First-principles data

[r2SCAN ΔSCF] monoclinic HfO2, Ca(Hf)–Li(i), charge -1, atom: Li with 5 O at 1.89 to 2.26 Å, 1 Ca at 2.33 Å and 1 Hf at 2.63 Å, part of the defect (remark: such values missed their lab check, which had only other elements): core-level Li 1s binding-energy shift (relative to Li on Hf's site at charge -3) = 0.94 eV, initial-state part of the Li 1s shift (relative to Li on Hf's site at charge -3) = 1.54 eV, final-state (screening) part of the Li 1s shift (relative to Li on Hf's site at charge -3) = -0.60 eV
[HSE06 ΔSCF on r2SCAN geometries] Si, Pt(Si)–Li(i), charge +1, atom: Li with 9 Si at 2.44 to 2.73 Å and 1 Pt at 2.55 Å, part of the defect (remark: such values missed their lab check, which had only other elements; the ground state's spin is unsure; one k-point can split like atoms by about 0.3 eV): core-level Li 1s binding-energy shift (relative to interstitial Li at charge +1) = -0.69 eV
[HSE06 ΔSCF on r2SCAN geometries] beta-Ga2O3, Al(Ga)–Li(Ga), charge -2, on the Ga site with 6 O at 1.94 to 2.07 Å, atom: Li with 6 O at 1.97 to 2.29 Å, part of the defect (remark: such values missed their lab check, which had only other elements): core-level Li 1s binding-energy shift (relative to Li on Ga's site at charge -2) = 0.03 eV